AM05 gives PtCoSi4 [R-3m] (remark: doubtful: it includes the strain energy of another functional's geometry) a heat of formation of -0.6 eV per atom.

rMS-RPBEl predicts that Au3GaSbBi [P21/m] (remark: doubtful: it includes the strain energy of another functional's geometry) has a heat of formation of -0.1 eV per atom.